Simulation summary

With r2SCAN meta-GGA, we obtain for CsCl-type CsI (space group Pm-3m) a temperature of fusion (T_fus) of 681.1 K. In experiments on it, the melting point is 621 °C, or 894 K (Tl-activated).